{"compound": "Ce3NiPt2InSn2", "space_group": "Amm2", "method": "DFT-r2SCAN", "states at the Fermi level per eV per atom of its element (Ce 5d)": 0.29, "states at the Fermi level per eV per atom of its element (Ce 4f)": 1.75, "states at the Fermi level per eV per atom of its element (Ni 3d)": 0.16, "states at the Fermi level per eV per atom of its element (Pt 5d)": 0.073, "states at the Fermi level per eV per atom of its element (In 5s)": 0.018, "states at the Fermi level per eV per atom of its element (In 5p)": 0.19}
{"compound": "Li2ZnGeS4", "space_group": "Pc", "method": "DFT-r2SCAN", "elastic constant (C44) [GPa]": 24.7, "elastic constant (C55) [GPa]": 23.1, "elastic constant (C66) [GPa]": 17.9, "elastic constant (C15) [GPa]": -0.1, "elastic constant (C25) [GPa]": -0.3, "elastic constant (C35) [GPa]": 0.8}
{"compound": "CaCu2AlSi", "space_group": "Imm2", "method": "DFT-r2SCAN", "shear modulus [GPa]": 44.3, "Young's modulus [GPa]": 114, "Poisson ratio": 0.28, "density [g/cm³]": 4.36, "hydrostatic bulk modulus [GPa]": 87.1, "universal anisotropy index": 0.31}
{"compound": "CsLiHfS3", "space_group": "Cmcm", "method": "DFT-r2SCAN", "field gradient Vzz (Cs) [×10²¹ V/m²]": 10.4, "field gradient's asymmetry (Cs)": 0.31, "quadrupole coupling size (Cs) [MHz]": 0.863, "highest NQR line (Cs) [MHz]": 0.183, "field gradient Vzz (Li) [×10²¹ V/m²]": -0.029, "field gradient's asymmetry (Li)": 0.57}
{"compound": "U2Mn12P7", "space_group": "P-6", "method": "DFT-r2SCAN", "volume [Å³ per atom]": 14.0}
{"compound": "Tutton's salt Cs2Mn(SO4)2·6H2O", "method": "r2SCAN+U", "magnetisation [T]": 0.16}
{"compound": "Mg2RhZn6", "space_group": "P4_2/mnm", "method": "DFT-r2SCAN", "colour CIELAB (L*)": 85, "colour CIELAB (a*)": 2, "colour CIELAB (b*)": 4, "colour CIELAB (C*)": 5}
{"compound": "LaPtCu", "space_group": "P-6m2", "method": "DFT-r2SCAN", "volume [Å³ per atom]": 21.6}